According to PET-OMat-S (machine-learned potential), Ag4Sn (R-3m) (remark: without LO-TO splitting) has a top zone-centre optical mode of 153 cm⁻¹.